Calculated properties

[rev-vdW-DF2] α-cristobalite SiO2(101) with 4.9 single silanols per nm², band of the N-N stretch of NH2 bonded to N and Ru (mixed with the wag of NH2 bonded to N and Ru; one mode per cell) at the reacting site after the step O-Ru(EtCp)* + N2H4 → O-Ru(NHNH2)* + EtCpH (earlier: Ru(EtCp)(dmpd) binds at O-H and loses dmpd as Hdmpd; dmpd = 2,4-dimethylpentadienyl), 1.6 nm² cell (remark: such values missed their lab check in r2SCAN+rVV10; the product may have lower forms): harmonic frequency ω = 922 cm-1